Task: estimate the r2SCAN+rVV10 with PBEsol's Born charges and ε∞ result for the perovskite modification of KNbO₃ (single-domain R3m phase at 0 K, (111) thin film with -2% in-plane biaxial strain, axes a_pc ≤ b_pc ≤ c_pc, strain held fixed) (remark: this method missed its lab check; the cell is polar, so this may be a frozen ferroelectric's response; r2SCAN+rVV10 missed a lab check of how strain shifts anatase's soft mode).
Answer: out-of-plane induced polarization at 1 MV/cm (softer sense) 3.69 μC/cm2 and out-of-plane W_st at 1 MV/cm (softer field polarity) 1.91 J/cm³

Task: estimate the LDA result for the perovskite modification of PbTiO₃ ((111) film strained biaxially by +2%, Cm symmetry, a_pc ≤ b_pc ≤ c_pc, monodomain, 0 K, clamped lattice) (remark: the same calculation in r2SCAN+rVV10 missed its lab check; the cell is polar, so this may be a frozen ferroelectric's response; r2SCAN+rVV10 missed a lab check of how strain shifts anatase's soft mode).
Answer: out-of-plane induced polarization at 1 MV/cm (softer sense) 19.32 μC/cm2 and out-of-plane W_st at 1 MV/cm (softer field polarity) 10.23 J/cm³